Ca3CuGa2P3S (R3m, rhombohedral) | r2SCANh | magnetic moment per atom 0.00 μB/atom
Ba3NdInO6 (R-3c, rhombohedral) | HSE06 (remark: 4f moments left out) | magnetic moment per atom 0.00 μB/atom
NaCrTiO4 (Pmmn) | r²SCAN | magnetic moment per atom 0.00 μB/atom
MoZn3In8Sn4Sb15Se (Cm, monoclinic) | r2SCAN+rVV10 (remark: the magnetic order is undecided) | magnetic moment per atom 0.09 μB/atom
La4FeIr5 (C2/m, monoclinic) | PBEsol | magnetic moment per atom 0.00 μB/atom
Na6Li2MnO6 (R-3, rhombohedral) | r²SCAN | magnetic moment per atom 0.20 μB/atom
Cd7S6Cl2 (P-4m2, tetragonal) | r2SCAN+rVV10 | magnetic moment per atom 0.00 μB/atom
P-phase NaNbO3 (Pbcm, orthorhombic) | r²SCAN | magnetic moment per atom 0.00 μB/atom
Ni5Ga2SiB2 (P4/mbm, tetragonal) | r²SCAN | magnetic moment per atom 0.00 μB/atom
Sc13N15 (I4mm) | r²SCAN | magnetic moment per atom 0.00 μB/atom
SrGeO2 (P21/m, monoclinic) | PBEsol | magnetic moment per atom 0.00 μB/atom
RhIrGe2 (Pmn21, orthorhombic) | LDA | magnetic moment per atom 0.00 μB/atom